Calculated properties

anapaite (Ca$_2$Fe(PO$_4$)$_2$·4H$_2$O)
functional: r2SCAN+U
number of electrons in occupied 2p states per O atom: 5.1
DOS-weighted average of E − E$_{VBM}$ over occupied O 2p states: -4.48 eV

Pd$_5$TlAs (palladium thallium arsenide) [P4/mmm]
functional: DFT (r2SCAN)
number of electrons in occupied 4d states per Pd atom: 9.3
normalized first moment of the occupied Pd 4d projected density of states about E$_F$: -2.95 eV
number of electrons in occupied 6s states per Tl atom: 1.3
normalized first moment of the occupied Tl 6s projected density of states about E$_F$: -7.12 eV
number of electrons in occupied 6p states per Tl atom: 1.9
normalized first moment of the occupied Tl 6p projected density of states about E$_F$: -3.62 eV

C$_4$H$_8$ClN$_3$O [P2$_1$/c]
functional: r2SCAN+rVV10
number of electrons in occupied 2p states per N atom: 3.6
DOS-weighted average of E − E$_{VBM}$ over occupied N 2p states: -5.36 eV
number of electrons in occupied 3p states per Cl atom: 5.7
DOS-weighted average of E − E$_{VBM}$ over occupied Cl 3p states: -0.69 eV

Na$_4$PdP$_2$S$_8$ [P$\bar{1}$]
functional: DFT (r2SCAN)
number of electrons in occupied 4d states per Pd atom: 8.9
DOS-weighted average of E − E$_{VBM}$ over occupied Pd 4d states: -2.18 eV
number of electrons in occupied 3p states per P atom: 2.8
number of electrons in occupied 3p states per S atom: 4.7
DOS-weighted average of E − E$_{VBM}$ over occupied S 3p states: -2.46 eV